{"formula": "MnO₃Zr", "sg": "R-3, #148", "case": "+1.6% uniaxial strain along [1-100]", "xc": "DFT (PBE)", "magnetic moment per atom [μ_B/atom]": 0.00}